| Crystal | Space group | Functional | Result |
|---|---|---|---|
| Y₂Br₃Cl₃ | R3, #146 | r2SCAN+rVV10 | net magnetic moment 0.0 μB/atom |
| SnSbTe₂ | R3̄m, #166 | r2SCAN, for the best-conducting or the mean polarisation | energy of the lowest plasmon for the best-conducting or the mean polarisation 15.88 eV |
| Zr₆IrBi₂ | P6̄2m, #189 | anisotropic Eliashberg theory in PBEsol | superconducting temperature by anisotropic Eliashberg theory 0.6 K |
| Cs₂MgI₂Br₂ | I4/mmm, #139 | hybrid DFT (HSE06) | calculated least direct gap 4.26 eV |